Simulation summary

monoclinic GaAlS₃ (Cc), bands: hse06, direction: fastest, kelvin: 300, field: 100, length: 50, height: 0.35
functional: ensemble Monte Carlo (on r2SCAN's valleys corrected by HSE06, with an input set by hand)
remark: with an input chosen by hand
maximum of the electron velocity–field curve: 1.25 10⁷ cm/s
electric field to reach 90% of the maximum electron drift velocity: 93 kV/cm
threshold field E_th for peak electron velocity: 130 kV/cm
drop in electron drift velocity from its peak to its value at twice the peak field: 28 %
electron drift velocity under an applied field of 100 kV/cm: 1.17 10⁷ cm/s
average energy per electron in an electric field of 100 kV/cm: 0.096 eV

AgZn2BO4 (Pmn21), bands: hse06, direction: fastest, kelvin: 300, field: 100, length: 50
functional: ensemble Monte Carlo (on r2SCAN's valleys corrected by HSE06)
maximum of the electron velocity–field curve: 2.46 10⁷ cm/s
electric field to reach 90% of the maximum electron drift velocity: 320 kV/cm
electron drift velocity under an applied field of 100 kV/cm: 1.11 10⁷ cm/s
average energy per electron in an electric field of 100 kV/cm: 0.059 eV
average electron transit velocity for the first 50 nm traveled in a 100 kV/cm field: 1.04 10⁷ cm/s
Monte Carlo electron mobility along the field: 200 cm² V⁻¹ s⁻¹

trigonal GaGeTe₃ (P-31m)
functional: ensemble Monte Carlo (on r2SCAN's valleys corrected by HSE06)
maximum of the electron velocity–field curve: 0.456 10⁷ cm/s
electric field to reach 90% of the maximum electron drift velocity: 35 kV/cm
Monte Carlo electron mobility along the field: 150 cm² V⁻¹ s⁻¹
average electron transit velocity for the first 50 nm traveled in a 100 kV/cm field: 0.79 10⁷ cm/s

orthorhombic SrSnO3 (Pnma)
functional: ensemble Monte Carlo (on r2SCAN's valleys corrected by HSE06)
maximum of the electron velocity–field curve: 2.18 10⁷ cm/s
electric field to reach 90% of the maximum electron drift velocity: 370 kV/cm
Monte Carlo electron mobility along the field: 130 cm² V⁻¹ s⁻¹
average energy per electron in an electric field of 300 kV/cm: 0.124 eV
average electron transit velocity for the first 50 nm traveled in a 300 kV/cm field: 1.60 10⁷ cm/s
electron drift velocity under an applied field of 300 kV/cm: 1.68 10⁷ cm/s